Calculated properties

r²SCAN on r²SCAN+rVV10 geometries run on Al2O3(1-102) (α phase, hydroxylated, terminal OH: 4.1 nm⁻², bridging OH: 4.1 nm⁻²), surface O atom (bonded to H and Al, and to Si of the adsorbate; accepting an H bond from O, donating an H bond to Cl; 0.2 Å above the adsorbate-free surface's top heavy atom) beside reacted SiMe3Cl (split into C3H9Si (on O) and Cl (on Al)), coverage 0.82 × 10¹⁴ cm⁻² (remark: other products may be lower) finished: net Bader charge of the oxygen atom in the ground state = -1.55 e, final-state Bader charge of O, including the core-hole charge = -0.93 e